bare (111)-oriented rhodium surface, surface Rh atom (bonded to H and 9 Rh; level with the adsorbate-free surface's top heavy atom) beside the adsorbed product of the step SiH2Cl* → SiH2* + Cl* (earlier: SiH2Cl2 dissociates at its bond to Cl), coverage 1.01 per nm² / r²SCAN ΔSCF on r²SCAN+rVV10 geometries (remark: its lab check passed, but had no case like this; the product may have lower forms) / EB(Rh 3d5/2) (EF = 0, calibrated to one experimental line): 306.64 eV / binding energy offset of the rhodium 3d5/2 photoemission peak from the substrate's own peak: -0.58 eV / Rh 3d5/2 initial-state shift vs. the substrate line: -0.63 eV / relaxation contribution to the Rh 3d5/2 chemical shift with respect to the substrate peak: 0.05 eV